DFT results

At the mTASK level, AuInGeSe2S2 in C2 (-0.8% uniaxial strain along [100]) shows a mean electron effective mass of 0.22 electron masses.
At the r2SCAN+rVV10 level, C6H14F2N2O10Sn2 in P-1 (at 2 GPa) (remark: doubtful) shows a mean electron effective mass of 2.88 electron masses.
According to TPSS, BaPtO3 in P6_3/mmc, #194 has a mean electron effective mass of 0.98 electron masses.
At the hybrid DFT (HSE06) level, Mg<sub>3</sub>S<sub>2</sub>Se in P-4m2 shows a mean electron effective mass of 0.24 electron masses.
At the MS1 level, Hf<sub>2</sub>RuPdP<sub>2</sub> in P-4m2 shows a mean electron effective mass of 0.38 electron masses.
At the DFT-PBEsol level, Cu<sub>2</sub>ZnO<sub>4</sub> in I4<sub>1</sub>/a (under biaxial strain of -2.4% in the (001) plane) (remark: doubtful) shows a mean electron effective mass of 1.64 electron masses.
According to DFT (r2SCAN), Zn<sub>3</sub>In<sub>2</sub>Se<sub>6</sub> in R3 (+2.25% [11-20] uniaxial strain) has a mean electron effective mass of 0.14 electron masses.
According to mBJ, HgAlInS<sub>2</sub>Te<sub>2</sub> in C2 has a mean electron effective mass of 0.23 electron masses.
At the DFT (LDA) level, C<sub>7</sub>H<sub>5</sub>IO<sub>2</sub> in P2<sub>1</sub> (under 3 GPa) (remark: doubtful) shows a mean electron effective mass of 2.05 electron masses.
At the DFT (r2SCAN) level, Pb<sub>3</sub>SnTi<sub>2</sub>O<sub>9</sub> in P4/mmm (under 1.5 GPa) shows a mean electron effective mass of 0.75 electron masses.
At the DFT (r2SCAN) level, NiAs-type BaO in P6<sub>3</sub>/mmc (under biaxial strain of -2% in the (10-10) plane) (remark: doubtful) shows a mean electron effective mass of 0.57 electron masses. Experimentally, unstrained BaO (phase not stated) has an electron mass of 0.86 m_e (500 to 700 K, polaron, Hall mobility).
According to r2SCAN+D3(BJ), C10H8N2 in P21/c has a mean electron effective mass of 4.46 electron masses.
According to DFT (LDA), C<sub>4</sub>H<sub>12</sub>Sb<sub>10</sub>S<sub>8</sub> in P-1 (under 2 GPa) has a mean electron effective mass of 0.66 electron masses.
At the rev-vdW-DF2 level, PdTeO3 in P21/m shows a mean electron effective mass of 0.71 electron masses.
According to rev-vdW-DF2, In<sub>4</sub>Ga<sub>2</sub>Se<sub>5</sub>S in P3m1 (under 2 GPa) (remark: doubtful: the gap is so narrow that the bands may be inverted) has a mean electron effective mass of 0.06 electron masses.
According to DFT-PBEsol, Y<sub>3</sub>ScO<sub>6</sub> in R3 (-1.6% [0001] uniaxial strain) has a mean electron effective mass of 0.65 electron masses.
At the DFT (r2SCAN) level, Ba<sub>2</sub>Pd<sub>2</sub>SeS<sub>3</sub> in Ima2 shows a mean electron effective mass of 0.54 electron masses.
According to PBEsol+D3(BJ), LaH2Br in R-3m has a mean electron effective mass of 2.49 electron masses.
At the WC level, Tl<sub>2</sub>SnCl<sub>6</sub> in Fm-3m (under biaxial strain of +1.5% in the (001) plane) shows a mean electron effective mass of 0.44 electron masses.
According to DFT-PBEsol, ZnLi2GeS4 in Pmn21 has a mean electron effective mass of 0.30 electron masses.
According to GLLB-SC, C2H6N10O2 in P-1 (at 4.5 GPa) has a mean electron effective mass of 2.87 electron masses.
At the HLE17 level, C<sub>2</sub>P<sub>2</sub>O<sub>6</sub>S<sub>2</sub> in C2/c (under 6 GPa) (remark: doubtful) shows a mean electron effective mass of 1.69 electron masses.
According to rVV10, C<sub>8</sub>H<sub>12</sub>O<sub>4</sub> in P-1 (under 4 GPa) (remark: doubtful) has a mean electron effective mass of 3.40 electron masses.
At the hybrid DFT (HSE06) level, Zn<sub>2</sub>Al<sub>2</sub>N<sub>2</sub>SO in Pm shows a mean electron effective mass of 0.27 electron masses.
According to hybrid DFT (HSE06), NaYbSe2 in P63/mmc has a mean electron effective mass of 0.50 electron masses.
According to HSE06+D3, LaFBr<sub>2</sub> in R3m has a mean electron effective mass of 0.96 electron masses.
According to DFT (LDA), C5H5BrClN in Pca21 (at 1.5 GPa) has a mean electron effective mass of 2.68 electron masses.
At the AM05 level, Cs<sub>6</sub>AgAuSe<sub>2</sub> in P-6m2 shows a mean electron effective mass of 0.56 electron masses.
According to HSE06+D3, Xe in P6<sub>3</sub>/mmc has a mean electron effective mass of 0.45 electron masses.
According to HSE06+D3(BJ), AsFCl2 in Cm (under 4 GPa pressure) has a mean electron effective mass of 0.66 electron masses.
According to AM05, YBO2Se in Cmc21 has a mean electron effective mass of 1.59 electron masses.
According to DFT (r2SCAN), Na<sub>3</sub>Ba<sub>3</sub>Sb<sub>2</sub>Bi in P-62m has a mean electron effective mass of 0.25 electron masses.